First-principles data

[r2SCAN+rVV10] C10H18Cl2CoN6 (P-1): electron effective mass for density of states calculations = 18 m_e, effective density of states for electrons at T = 300 K = 1.9e+21 cm⁻³, CB1–CB2 separation within the CBM spin channel = 0.34 eV, hole mass = 31 m_e, hole DOS mass mdh = 11 m_e, effective density of states at the valence band edge at 300 K = 8.8e+20 cm⁻³
[r2SCAN+U] Ca2Co3O8 (#2): electron effective mass for density of states calculations = 14 m_e, effective density of states for electrons at T = 300 K = 1.3e+21 cm⁻³, CB1–CB2 separation within the CBM spin channel = 0.15 eV, exchange splitting between the conduction band minima of the two spin channels = 0.08 eV, hole mass = 3.8 m_e, hole DOS mass mdh = 2.7 m_e